Computed values

Compound  Symmetry  Functional  Result
Nd3RuO7  Amm2  r2SCAN  average volume of neodymium atoms by Bader partitioning 16.3 Å³; average volume of ruthenium atoms by Bader partitioning 9.9 Å³; average volume of oxygen atoms by Bader partitioning 13.6 Å³
Sc4NbCo5  P4/mmm  r2SCAN  average volume of scandium atoms by Bader partitioning 10.8 Å³; average volume of niobium atoms by Bader partitioning 14.6 Å³; average volume of cobalt atoms by Bader partitioning 19.3 Å³
Yb(OH)2Cl  Pnma  r2SCAN+rVV10  average volume of ytterbium atoms by Bader partitioning 12.2 Å³; average volume of oxygen atoms by Bader partitioning 12.8 Å³; average volume of hydrogen atoms by Bader partitioning 2.0 Å³; average volume of chlorine atoms by Bader partitioning 25.9 Å³
Cs2HgBe2I6  P-1  r2SCAN+rVV10  average volume of cesium atoms by Bader partitioning 40.3 Å³; average volume of mercury atoms by Bader partitioning 43.6 Å³; average volume of beryllium atoms by Bader partitioning 2.7 Å³; average volume of iodine atoms by Bader partitioning 52.4 Å³
Fe2ZrGe  Fm-3m  r2SCAN  average volume of iron atoms by Bader partitioning 13.3 Å³; average volume of zirconium atoms by Bader partitioning 13.1 Å³; average volume of germanium atoms by Bader partitioning 16.9 Å³
Ta2V3Al  R-3m  r2SCAN  average volume of tantalum atoms by Bader partitioning 18.6 Å³; average volume of vanadium atoms by Bader partitioning 13.4 Å³; average volume of aluminum atoms by Bader partitioning 12.8 Å³
InSb3F18  P-3c1  r2SCAN+rVV10  average volume of indium atoms by Bader partitioning 11.1 Å³; average volume of antimony atoms by Bader partitioning 8.4 Å³; average volume of fluorine atoms by Bader partitioning 14.3 Å³
MnH2F6  C2/c  r2SCAN+U+rVV10  average volume of manganese atoms by Bader partitioning 6.4 Å³; average volume of hydrogen atoms by Bader partitioning 1.1 Å³; average volume of fluorine atoms by Bader partitioning 14.5 Å³
Fr2HgI2Cl2  P21/m  r2SCAN+rVV10  average volume of francium atoms by Bader partitioning 43.1 Å³; average volume of mercury atoms by Bader partitioning 25.8 Å³; average volume of iodine atoms by Bader partitioning 55.1 Å³; average volume of chlorine atoms by Bader partitioning 34.2 Å³
C14H20CoN10O8  P-1  r2SCAN+rVV10  average volume of cobalt atoms by Bader partitioning 9.1 Å³; average volume of carbon atoms by Bader partitioning 7.0 Å³; average volume of oxygen atoms by Bader partitioning 16.3 Å³; average volume of nitrogen atoms by Bader partitioning 15.0 Å³; average volume of hydrogen atoms by Bader partitioning 3.7 Å³
Y2Sb  I4/mmm  r2SCAN+rVV10  average volume of yttrium atoms by Bader partitioning 20.6 Å³; average volume of antimony atoms by Bader partitioning 42.4 Å³
Ti6VBi  Amm2  r2SCAN  average volume of titanium atoms by Bader partitioning 15.5 Å³; average volume of vanadium atoms by Bader partitioning 21.0 Å³; average volume of bismuth atoms by Bader partitioning 30.2 Å³
Sr5Si2N6  C2/c  r2SCAN  average volume of strontium atoms by Bader partitioning 18.3 Å³; average volume of silicon atoms by Bader partitioning 3.6 Å³; average volume of nitrogen atoms by Bader partitioning 19.5 Å³
Ba3Nb2O7  Cmmm  r2SCAN+rVV10  average volume of barium atoms by Bader partitioning 22.7 Å³; average volume of niobium atoms by Bader partitioning 9.8 Å³; average volume of oxygen atoms by Bader partitioning 13.3 Å³
Pb2VO2(SeO3)2Cl  P21  r2SCAN  average volume of lead atoms by Bader partitioning 22.4 Å³; average volume of vanadium atoms by Bader partitioning 6.5 Å³; average volume of selenium atoms by Bader partitioning 14.9 Å³; average volume of chlorine atoms by Bader partitioning 30.0 Å³; average volume of oxygen atoms by Bader partitioning 13.9 Å³
RhVO4  Cmcm  r2SCAN  average volume of rhodium atoms by Bader partitioning 11.6 Å³; average volume of vanadium atoms by Bader partitioning 7.9 Å³; average volume of oxygen atoms by Bader partitioning 13.2 Å³
FePd5Au2  I4/mmm  r2SCAN  average volume of iron atoms by Bader partitioning 11.1 Å³; average volume of palladium atoms by Bader partitioning 15.3 Å³; average volume of gold atoms by Bader partitioning 17.6 Å³
La3Ta2As2N4  I4/mmm  r2SCAN  average volume of lanthanum atoms by Bader partitioning 19.3 Å³; average volume of tantalum atoms by Bader partitioning 13.2 Å³; average volume of arsenic atoms by Bader partitioning 28.7 Å³; average volume of nitrogen atoms by Bader partitioning 13.5 Å³
C13H9BCl3N  P-1  r2SCAN+rVV10  average volume of carbon atoms by Bader partitioning 10.5 Å³; average volume of hydrogen atoms by Bader partitioning 6.4 Å³; average volume of boron atoms by Bader partitioning 2.2 Å³; average volume of nitrogen atoms by Bader partitioning 11.9 Å³; average volume of chlorine atoms by Bader partitioning 30.5 Å³
Zr5AlPb2  I4/mcm  r2SCAN  average volume of zirconium atoms by Bader partitioning 18.7 Å³; average volume of aluminum atoms by Bader partitioning 22.6 Å³; average volume of lead atoms by Bader partitioning 31.3 Å³
Sr3RhC4  C2/m  r2SCAN  average volume of strontium atoms by Bader partitioning 18.9 Å³; average volume of rhodium atoms by Bader partitioning 25.1 Å³; average volume of carbon atoms by Bader partitioning 17.0 Å³
Cs3Al2H9  P63/mmc  r2SCAN  average volume of cesium atoms by Bader partitioning 37.8 Å³; average volume of aluminum atoms by Bader partitioning 4.6 Å³; average volume of hydrogen atoms by Bader partitioning 13.6 Å³
C15H9F9Sn  P-1  r2SCAN+rVV10  average volume of tin atoms by Bader partitioning 17.9 Å³; average volume of carbon atoms by Bader partitioning 9.7 Å³; average volume of hydrogen atoms by Bader partitioning 6.7 Å³; average volume of fluorine atoms by Bader partitioning 15.3 Å³
Sc6Pd5Sn  Cmmm  r2SCAN  average volume of scandium atoms by Bader partitioning 11.2 Å³; average volume of palladium atoms by Bader partitioning 25.7 Å³; average volume of tin atoms by Bader partitioning 28.1 Å³